Computed values

Calculations on monoclinic DySc(BO3)2 (space group C2) with HSE06 hybrid DFT (remark: 4f levels left out) yield a calculated E_gap of 6.58 eV.

Calculations on trigonal GaGeSe (space group P-3m1) with r2SCAN meta-GGA yield an effective mass of electrons of 0.11 m_e.

Calculations on orthorhombic LAO (space group Imma) with r2SCAN meta-GGA yield a static dielectric constant κ of 26.9. Experimentally, LaAlO3 (phase not stated) has a static permittivity of 25.

Calculations on hexagonal BaHgPb (space group P63/mmc) with r2SCAN+rVV10 yield a −Re(ε)/Im(ε) at a wavelength of 633 nm of 0.27, an optical reflectance for 633 nm light of 55 %, a T_vis (daylight, 10 nm thick film) of 32 % and a polarised reflectance contrast ΔR at 633 nm of 25 points.

With r2SCAN meta-GGA, we obtain for orthorhombic BaMg2Se2S (space group Cmc21) a magnetization M of 0.00 Bohr magnetons per atom.

Calculations on BaPb2S3 (space group Immm) with r2SCAN+rVV10 yield a magnetization M of 0.00 Bohr magnetons per atom.

With r2SCAN+rVV10, we obtain for orthorhombic K2BeTe2 (space group Ibam) an E_f of -0.97 eV per atom.

With r2SCAN meta-GGA, we obtain for tetragonal Li5AgSi2 (space group P-4m2) a magnetization M of 0.00 Bohr magnetons per atom.

With r2SCAN, for the best-conducting or the mean polarisation, we obtain for hexagonal SrIrB (space group P-6m2) (remark: above a zero of ε1 at 0.30 eV that is too damped to count) a lowest plasmon resonance energy (max-conductivity or avg. polarization) of 8.33 eV.

Calculations on cubic LiCuAl2 (space group Fm-3m) with r2SCAN meta-GGA yield a volumetric mass density of 3.86 g cm⁻³, an atomization energy per atom of 3.36 eV per atom and an electronic DOS g(EF) of 0.196 per eV per atom.

Calculations on monoclinic TeSeO4 (space group P21) with a learned potential, harmonic, on a structure that the potential relaxed and DFT didn't yield a lowest Γ-point optical phonon frequency from a machine-learned potential (negative if imaginary) of 42 cm-1, a highest zone-centre mode wavenumber from an ML force field neglecting LO/TO splitting of 951 cm-1, a MLIP-predicted frequency of the softest cell-doubling mode (negative for an unstable mode) of 19 cm-1, a frequency of the most unstable phonon mode with a machine-learned interatomic potential (negative, or 0 if all modes are stable) of 0 cm-1, an upper limit of the phonon spectrum predicted by an ML potential of 979 cm-1 and a ⟨ωph⟩ (ML potential) of 350 cm-1.

Calculations on orthorhombic metaboric acid (space group Pmn21) with HSE06 hybrid DFT yield a calculated smallest direct band-gap energy Eg,dir of 8.15 eV.